When a neutral tungsten antisite on the iridium site (WIr) in WIrO6 (P4/mmm) (simulation box of 32 atoms) is calculated with DFT (LDA), the D(E) averaged from about 0.4 eV below to about 0.4 eV above E_F is 0.386 states/eV per atom.